titanium nitride (TiN) [#225] (using the HfN cell parameters) was studied in PET-OMAD-S (machine-learned potential), where its isotropic aggregate VP equals 7.359 km/s, its speed of sound (shear waves, polycrystal) equals 4.542 km/s and its elastic Debye temperature θD equals 663.4 K. Experiment gives unstrained TiN (rock-salt (B1), Fm-3m) a Debye temperature of 636 K.